Formula	Symmetry	Method	ΔE(VB1–VB2) [eV]
C16H14N2O10	P-1	r2SCAN+rVV10	0.27
MgS	P63mc	r²SCAN	0.00
Sr$_{3}$Si$_{2}$As$_{4}$	C2/c	r2SCAN+rVV10	0.07
Rb3Bi5Cu2S10	Pnnm	r2SCAN+rVV10	0.00